Computed values

Crystal, System, Functional, Remark, Energy of N in the substitutional position above its ground-state configuration there [eV], Energy of the N interstitial relative to the lowest-energy N configuration there [eV]
interfacial diffusion of N along the Ti-terminated Cu(111)–TiN(111) coincidence boundary, "matched at 4:3 surface cells, rotated by 30°, TiN strained by -2.4% and -2.4%", r²SCAN, this method missed its lab check; an idealized interface, 0.69, 0.00